monoclinic LiBH3(001) surface (C2/m) by r2SCAN => surface formation energy 0.2 J/m²
tetragonal NaSr2 (P4/nmm) by r2SCAN => formation energy 0.0 eV per atom
Gd3Os (Pnma) by r2SCAN => formation energy -0.2 eV per atom
SrAl2Se4 (Fddd) by HSE06 => calculated VBM–CBM gap 3.9 eV
Ti2NbSi (P42/n), (150) surface by PBEsol => surface formation energy 2.4 J/m²
hexagonal HfFe3B2 (P6/mmm) by r2SCAN => K0 234 GPa
defect chalcopyrite zinc indium selenide by HSE06 => calculated VBM–CBM gap 1.9 eV [experimental value: band gap 1.82 eV (defect chalcopyrite, 298 K)]
SiAs4Te7 (P-3m1) by r2SCAN => calculated VBM–CBM gap 0.2 eV
rhombohedral strontium nitride (Sr3N2) (R-3c) by r2SCAN => D_calc 4.29 g/cm^3, energy of cohesion 3.64 eV per atom
monoclinic Co3PdTe8 (P2/m) by r²SCAN+rVV10 => calculated VBM–CBM gap 0.0 eV
BaSi(PO4)2 (C2/m) by r2SCAN => K0 90 GPa
tetragonal MgFePt6 (P4/mmm) by r2SCAN => formation energy -0.5 eV per atom
orthorhombic CrGa4 (Pnnm) by r2SCAN => D_calc 6.23 g/cm^3, energy above the convex hull of competing phases 120 meV atom⁻¹, energy of cohesion 2.95 eV per atom, density of states at the Fermi level 0.34 per eV per atom
cubic K2LiAlF6 (Fm-3m) by HSE06 => calculated VBM–CBM gap 10.2 eV
tetragonal Sc2MgH2 (I4/mmm) by r2SCAN => K0 65 GPa
orthorhombic HfTiNi2H6 (Amm2) by r2SCAN => K0 167 GPa
hexagonal PrFeCo4(11-20) surface (P-6m2) by r2SCAN => surface formation energy 1.8 J/m²
ferroelectric lithium tantalate (R3c) by r²SCAN+U => formation energy -3.0 eV per atom [experimental value: formation enthalpy -1419.2 kJ/mol (hexagonal, 298 K)]
rhombohedral LaHf3N4(0001) surface (R-3m) by r2SCAN => workfunction 3.1 eV
yttrium hafnate pyrochlore by r2SCAN => formation energy -3.8 eV per atom
tetragonal Nb21S8 (I4/m) by r2SCAN => cell volume per atom 16 Å³/atom
orthorhombic manganese(II) titanate (MnTiO3) (Pnma) by r²SCAN+U => net magnetization 0.0 μB/atom
Mo2BC (Cmcm) by r2SCAN => D_calc 8.63 g/cm^3, energy above the convex hull of competing phases 63 meV atom⁻¹, energy of cohesion 6.55 eV per atom, density of states at the Fermi level 0.36 per eV per atom [experimental value: density 8.74 g/cm³ (from unit cell)]
orthorhombic ScAsTe (Pnma) by r²SCAN+rVV10 => K0 77 GPa